Calculated properties

[PBEsol] CsMo3Te3 in P63/m, (10-10) surface plane, slab thickness = 8.7 Å: specific surface energy = 0.14 J/m2
[vdW-DF-C09] Ca2YCu2 in P4/mbm, substitutional cobalt on the copper site (CoCu), on 1 of 12 sublattice sites: density of electronic states g(E) within roughly 0.4 eV on either side of the Fermi level = 0.793 states/eV per atom
[WC] SrLaAgSTe2 in Cmcm, (0 1 0) surface plane, slab thickness = 7.2 Å: electron affinity χ = 2.62 eV
[r2SCAN+SOC] TaRhP in Pnma, As substituting for P, 1 in 8 (remark: doubtful: it includes the strain energy of another functional's geometry): energy of substitution = 0.99 eV